Simulation summary

When F_i migration in MoSi2 (I4/mmm) (at the top of the highest barrier on the 3D diffusion pathway, 2 Si and 2 Mo neighboring F) is calculated with r²SCAN, the vibrational energy ħω of F in the fixed host (lower of two modes across the path) is 55 meV and the vibrational energy ħω of F in the fixed host (higher of two modes across the path) is 67 meV.
We ran r²SCAN on r²SCAN+rVV10 geometries on one Ar atom in ZrSiO4 with an amorphous structure (deepest energy well in a single cell, centered 1.95 Å from the closest atom of the undisturbed matrix, with a closest contact of 2.77 Å between Ar and O) (remark: not checked against measurements; a learned potential made the glass; bonds of the glass change) and found that its solution energy (from the free gas, negative if bound) is 0.62 eV.
When B on Si's site next to interstitial F in 4H-SiC (P63mc) (4H polytype, charge -1, spin 1/2, on the quasi-cubic site of Si, about C1 symmetry) is calculated with PBEsol on HSE06 geometries (remark: this charge is never the stable one), the net spin on all the B atoms is 0.01 electrons, the net spin on all the C atoms is 0.71 electrons, the net spin on all the F atoms is 0.08 electrons and the net spin on all the Si atoms is 0.19 electrons.
When the aqueous cleavage of the Si-C bond of Si(OH)F2-CH2SiH3 (a cluster model of SiC or SiCO) by F⁻ with NH4⁺ (1 M pre-complexed etchant, +3 explicit H2O, associative route) is calculated with ωB97M-V/SMD//B3LYP-D4 (remark: this method missed its lab check), the electronic energy of the reactant complex relative to the separated reactants is -43.8 kJ/mol, the electronic energy of the first transition state relative to the separated reactants (Si-F forms) is -41.1 kJ/mol, the electronic energy of the intermediate relative to the separated reactants (adduct) is -67.3 kJ/mol, the electronic energy of the second transition state relative to the separated reactants (Si-O forms, Si-C breaks and H transfer) is 71.8 kJ/mol and the electronic energy of the product complex relative to the separated reactants is -156.3 kJ/mol.
When a Ga atom (neighbours O at 1.85, 1.91, 1.99 and 2.07 Å; nearest metal Ga at 2.63 Å; 1.87 Å from the defect) with the most spin in its sphere at an O vacancy holding one H (charge 0; as H on metal; the missing O was bonded to 3 Ga; nearest metals Ga at 1.6 Å, Ga at 1.9 Å, Ga at 2.3 Å, In at 3.3 Å and In at 3.7 Å) in amorphous In-Ga-O with In:Ga = 1:2 is calculated with r²SCAN (remark: not checked against measurements; a learned potential made the glass; it may ionize in a larger cell; this method's Ga and In couplings were 30 to 70% too small in two measured radicals; the isotropic part lacks core polarization; this form is never the stable one in HSE06), the isotropic ⁶⁹Ga hyperfine coupling is 1811 MHz, the principal ⁶⁹Ga hyperfine value (smallest in size) is 1757 MHz, the principal ⁶⁹Ga hyperfine value (middle in size) is 1759 MHz and the principal ⁶⁹Ga hyperfine value (largest in size) is 1917 MHz.
We ran HSE06 on interstitial C in α-SnO (P4/nmm) and found that its distance from the C atom to its nearest neighbour, O (charge +2) is 1.28 Å.
When the reaction Hf(acac)3* + F* + Sn(acac)2(g) → Hf(acac)4* + SnF(acac)(g) at a top Hf atom (originally bonded to 6 F) on amorphous-state HfOF2 (1.39 nm² surface cell) is calculated with r²SCAN+rVV10 (remark: not checked against measurements; a state may be metastable; crowded by its periodic images; one site of one small amorphous model), the reaction energy of the ligand's uptake is 0.45 eV.
When a Bi-on-Al substitution in ordered AlSb0.125As0.875 (F-43m) (ordered-alloy host, Wyckoff position 16e, coordinated by 4 As atoms (mean bond length 2.48 Å), elemental reservoirs) is calculated with HSE06 (remark: not checked against measurements), the formation energy with Fermi level in mid gap is 2.50 eV, the most stable charge with Fermi level in mid gap is 0.00 e, the formation energy with Fermi level at valence band top (charge +2) is 1.59 eV, the formation energy with Fermi level at valence band top (charge +1) is 1.78 eV and the formation energy with Fermi level at valence band top (charge 0) is 2.50 eV.
We ran DD-PBE0 on HSE06 geometries on a Pd-on-Zn substitution in zincite (ZnO) (q = 0, S = 1, approx. Cs point group) and found that its net spin on all the O atoms is 0.57 electrons, its net spin on all the Pd atoms is 1.40 electrons and its net spin on all the Zn atoms is 0.03 electrons.
We ran HSE06 on a Ti vacancy in anatase TiO2 (I41/amd) (overall spin moment 1 μB when the defect charge is -1, 0 μB when it is -2, metastable arrangement when it is -1) (remark: one charge is never the lowest (negative U); the carrier changes its orbital on the way; the host also self-traps holes; such barriers missed their lab check, and real ones can be far lower) and found that its Marcus capture barrier (hole capture at charge -2) is 0.00 eV.
We ran r²SCAN+rVV10 on one triplet O2 molecule in Ta2O5 with an amorphous structure (min.-energy site, 1 cell, d(center–nearest atom) = 3.24 Å in pristine glass, min. contact d(O···O) = 2.95 Å) (remark: not checked against measurements; a learned potential made the glass; the search can miss sites where the gas takes an electron or reacts) and found that its solution energy (from the free gas, negative if bound) is -0.38 eV and its zero-point correction to the solution energy is 0.02 eV.
We ran optB88-vdW//rev-vdW-DF2 on the reaction Zr(MeCp)2* → Zr(cyclo[C(CH2)CHCHCHCH])(MeCp)* + H* on Si-terminated ZrSi2(021) (axes c < a < b) (remark: this method puts whole depositions too far uphill) and found that its reaction energy (each species adsorbed separately) is -0.27 eV.
When a free-standing (100) film of 3 cation layers cut from α-PbO2-type (Pbcn) SnO2 (indexed on a 4.7 × 5.7 × 5.2 Å cell, bare) is calculated with LDA on r²SCAN+rVV10 geometries (remark: not checked against measurements), the surface energy (mean of both faces) is 1.92 J/m2, the energy relative to the bulk rutile (P42/mnm) phase is 1233.1 meV per cation, the energy of the crystal that it was cut from relative to the bulk rutile (P42/mnm) phase is 36.8 meV per cation and the magnitude of the difference between its faces' vacuum levels is 0.00 eV.
When an O vacancy with added Se near the interface of amorphous SiO2 on amorphous InGaZnO4 (1.3 Å into the amorphous InGaZnO4 from interface 1) is calculated with r²SCAN (remark: one site in one model; the glass itself may hold the carrier; includes a wider rearrangement of the stack; an unsure charge correction; the same calculation in HSE06 missed its lab check), the transition level above valence band of amorphous InGaZnO4 (+4/+2) is 1.04 eV and the transition level above valence band of amorphous InGaZnO4 (+4/0) is 1.03 eV.
When CH3I on aluminum-terminated D0₂₃-structured ZrAl3(110) is calculated with rev-vdW-DF2 (remark: this method missed its lab check), the adsorption energy (negative if bound) is -0.51 eV and the formation energy (against CH4(g), HI(g) and H2(g)) is 0.15 eV.
When Fe on Ga's site next to interstitial Be in wurtzite GaN (P63mc) (charge +1, spin 2, about Cs symmetry, nucleus: N with 1 Be at 1.65 Å, 3 Ga at 1.98 to 2.03 Å and 1 Fe at 2.19 Å, 2.19 Å from the atom with the most spin, mean of 2 alike) is calculated with r²SCAN on HSE06 geometries, the net spin on the atom (in its Voronoi cell) is 0.064 electrons.
When a Zn atom (bonded to 4 O; 3.36 Å from the defect) at interstitial H (charge -1; as H on metal; nearest metals In at 1.8 Å, In at 2.0 Å, Zn at 2.5 Å, Zn at 2.7 Å and In at 2.9 Å) in amorphous In-Ga-Zn oxide (In:Ga:Zn = 5:1:3) is calculated with r²SCAN (remark: not checked against measurements; a learned potential made the glass; usually not the lowest form at this charge; without the cell's charged background, about 0.2 eV higher per unit of positive charge; with the core hole its sign may differ), the initial-state Zn 1s binding-energy shift (relative to its element's mean in the defect-free film) is -0.26 eV and the initial-state Zn 1s binding-energy shift (relative to the same atom without the defect) is -0.16 eV.
We ran HSE06 on a Nb-on-Hf substitution neighboring an Al-on-Hf substitution in monoclinic HfO2 (P21/c) (charge +1, spin 1/2, about C1 symmetry, nucleus: O with 3 Hf at 2.03 to 2.16 Å, 2.76 Å from the atom with the most spin) (remark: a lower, rearranged state exists) and found that its principal ¹⁷O hyperfine value (smallest in size) is -1.29 MHz, its principal ¹⁷O hyperfine value (middle in size) is -1.63 MHz, its principal ¹⁷O hyperfine value (largest in size) is -23.1 MHz and its core-polarization part of the isotropic ¹⁷O hyperfine coupling is 5.92 MHz.
When the reaction O-Ru(C5H5)* + O3 → O-Ru(C5H5O3)* (oxidant's insertion; following O-H* + RuCp2 → O-Ru(C5H5)* + CpH; the grafted Ru is bonded to one O and one OH of the surface) on α-cristobalite SiO2(101) with 4.9 single silanols per nm² (1.63 nm² cell) is calculated with HSE06-D3(BJ)//r²SCAN+rVV10 (remark: not checked against measurements; a barrierless path may exist; a spin crossing wasn't calculated; its electronic state is in doubt; one determinant describes ozone poorly; the surface has already gained unpaired spins), the activation barrier (from the adsorbed state) is 0.87 eV.
We ran PBEsol on r²SCAN geometries on the recoil ejection of WH from the surface of initially bare W(110), then modified (added H: 4.7 per nm²) (kick along the outward normal to the group WH as a whole with ligands that it shared with its neighbours, which has 10 W-W, 1 W-H and 2 H-W bonds to the surface and whose W lies 1.11 Å below the highest atom, 0.85 nm² cell at 0 K) (remark: the same calculation in r2SCAN missed its lab check on differences between elements' cohesive energies) and found that its frozen-atom removal energy (to take neutral WH far away with every atom frozen) is 11.93 eV.
We ran r²SCAN on Si on Ga's site with added H near the interface of amorphous Al2O3 on β-Ga2O3(-201) (2.3 Å into β-Ga2O3 from interface 1) (remark: one site in one model; its depth differs with its charge; not checked against measurements) and found that its binding energy (positive if bound) relative to a free H atom (Fermi level at the VBM of β-Ga2O3) is 4.47 eV, its binding energy (positive if bound) relative to a free H atom (Fermi level at mid-gap of β-Ga2O3) is 2.96 eV and its binding energy (positive if bound) relative to a free H atom (Fermi level at the CBM of β-Ga2O3) is 1.45 eV.
When the recoil ejection of AlF from the surface of α-Al2O3(0001), clean to start with, with oxygen replaced by 2 fluorine atoms at 5.1 per nm² (AlF kicked as a whole normal to and out of the surface, 2 Al-O and 2 Al-F bonds to the surface, Al lying 1.15 Å below the top atom, 1.37 nm² lateral cell, 0 K) is calculated with PBEsol on r²SCAN geometries (remark: not checked against measurements), the frozen-atom removal energy (to take neutral AlF far away with every atom frozen) is 11.14 eV.
We ran ωB97M-V/SMD//B3LYP-D4 on the In-Sb hydrolysis step in acidic wet etching of InSb (modeled by the InCl2(H2O)-SbH2 cluster) with aqueous H3O⁺ (with 3 extra water molecules treated explicitly, 1 mol L⁻¹ etchant, via hydrolysis) (remark: this method missed its lab check; the metal has fewer neighbors than in many solids, so may react far more easily than its film; the metal may hold too few waters; ωB97M-V's barriers on metals are below measured ones) and found that its log10 of the Eyring rate per bond in s⁻¹ (25 °C, 1 mol/L of etchant) is -5.2.
We ran LDA on cadmium-doped ZnS, hexagonal BN-like polymorph with planarity enforced, 41.7% cation-site doping (fully relaxed, single Zn28Cd20S48 SQS) (remark: not checked against measurements) and found that its energy relative to the wurtzite phase is 287.9 meV per formula unit.